DFT results

reaction Al(N(CH$_{3}$)$_{2}$)* → Al* + N(CH$_{3}$)$_{2}$* on Al/Ru-terminated RuAl(110) by harmonic transition-state theory on r2SCAN+rVV10//rev-vdW-DF2 (remark: the same calculation in rev-vdW-DF2 missed its lab check on barriers; the slab's lower magnetic state isn't used) → log₁₀ of the forward rate constant k$_{f}$ (s⁻¹) at 200 °C 2.7, log₁₀ of the forward rate constant k$_{f}$ (s⁻¹) at 300 °C 4.2, log₁₀ of the forward rate constant k$_{f}$ (s⁻¹) at 400 °C 5.2, log10 k$_{b}$ (s⁻¹ per site, unit coverages) at 300 °C 8.9
amorphous ternary oxide containing gallium and zinc in a mole ratio of 1 to 5, O atom (of a hydroxyl; neighbours Zn at 1.95 Å (which has 4 O), Zn at 2.00 Å (4 O); H at 0.983 Å; 0.98 Å from the defect) at interstitial H (charge +1; as a hydroxyl; nearest metals Zn at 2.4 Å, Zn at 2.6 Å, Zn at 3.1 Å, Ga at 3.1 Å and Zn at 3.1 Å), broadening of 1 eV, energy axis shifted so the ZnO peak matches experiment by r2SCAN with a full core hole (remark: such values missed their lab check; a learned potential made the glass) → O K-edge absorption onset at a cross section of 0.25 Mb 533.29 eV, normalized first moment of the O K-edge XAS spectrum over 528–548 eV 539.26 eV, oxygen K-edge absorption peak energy (1st of 2 peaks) 535.7 eV, O K-edge absorption peak energy (2nd of 2 peaks) 538.3 eV
an O vacancy near the interface of SiO2 on Si0.75Ge0.25(001) strained to Si, 2.0 Å into the amorphous SiO2 from interface 1, total charge 0, reaction: Si-Si + HCl → Si-Cl + H-Si by HISS (remark: one path at one site in one model; may include a change elsewhere in the stack; not checked against measurements) → E$_{IS}$ relative to neutral site + HCl(g) 0.86 eV, saddle-point energy relative to the neutral site and HCl at infinite separation 2.00 eV, ΔE$_{FS}$ vs. neutral site + HCl(g) -0.75 eV
beta-Ga2O3 [C2/m], P on O's site, on the O site with 3 Ga neighbours at a mean 1.91 Å, net spin 0 μB at charge +1 and 1 μB at charge 0, in a metastable form at charge +1 by r²SCAN (remark: a lower electronic state was found; one charge is never the lowest (negative U); the host also self-traps holes; such energies were too low in their lab check) → vertical PL energy, valence band hole captured by the defect at q = 0 0.18 eV